We ran PBEsol0 on CuLaS2 [Pmma, orthorhombic] and found that its calculated band gap is 1.74 eV.
We ran rVV10 on ordered In2.5Ga0.5PBi2 [C2, monoclinic] and found that its calculated band gap is 0.00 eV.